crystal; case; functional; remark; result
amorphous oxide of Ga and Zn in the atomic ratio 2:1; "Ga atom (bonded to 4 O; 3.14 Å from the defect) at interstitial H (charge +1; as a hydroxyl; nearest metals Ga at 2.4 Å, Zn at 2.5 Å, Zn at 2.6 Å, Ga at 2.8 Å and Ga at 3.1 Å)"; r²SCAN; "such values missed their lab check; a learned potential made the glass"; "C_Q(⁷¹Ga) -22.7 MHz; quadrupolar asymmetry 0.85"
amorphous oxide of In and Ga in the atomic ratio 1:2; "Ga atom (bonded to 5 O; 3.50 Å from the defect) at an O vacancy (charge +2; the missing O was bonded to 3 Ga; nearest metals Ga at 1.9 Å, Ga at 2.2 Å, Ga at 2.6 Å, In at 2.8 Å and Ga at 3.1 Å)"; HSE06 on r²SCAN geometries; "such values missed their lab check; a learned potential made the glass; includes a lasting rearrangement of the glass"; C_Q(⁷¹Ga) 17.3 MHz